Simulation summary

Within PBE+U, MgCr4O7 in C2/c is found to have a mean atomic volume of 13.5 Å3/atom. Sc2O3 in R-3c was studied in rigid-ion Morse (force field), where its single-crystal elastic constant C44 equals 111.8 GPa. Within PBE+D2, trigonal Te in P3221 is found to have a ΔE (vs. P3121 phase) of 0.00 meV/atom. Within PBE0@PBE, SnCSi2O8 in C2 is found to have a theoretical smallest direct gap of 5.535 eV. ZnPbZr2S6 in Pmm2 was studied in r2SCAN, where its harmonic average of the effective mass of holes over crystal directions equals 0.822 mₑ. Within PBE, SnGeSeS3 in P1 (remark: doubtful) is found to have a harmonic average of the effective mass of holes over crystal directions of 0.827 mₑ. HfNbTi2O8 in Pm was studied in PBE, where its theoretical E_g equals 0.00 eV. Within PBEsol, Ni2Ag3Cu2Ga in Pmmm (at 12 GPa) is found to have a mean atomic volume of 12.6 Å3/atom. A sheet of SnO (on the lattice of CdO) was studied in PBE, where its mean nearest-neighbor separation equals 2.177 angstrom, its thickness excluding van der Waals radii equals 2.874 angstrom and its mean Sn-site bond distance (CN = 5) equals 2.347 angstrom. Within PET-OMat-S (machine-learned potential), Hf4NbN5 in I4/mmm (+1.2% biaxial strain in the (100) plane) is found to have a mean atomic volume of 11.7 Å3/atom. ZnMn2S4 in Fd-3m was studied in PBE, where its DOS within ~0.4 eV of E_F equals 0.481 states/eV per atom, its spin polarization P close to the Fermi level equals 66.18 % and its largest atomic spin magnetic moment equals 3.883 Bohr magnetons. TiTaRuCo5 in Pmm2 was studied in PBEsol, where its ΔE_f equals -0.26 eV atom⁻¹.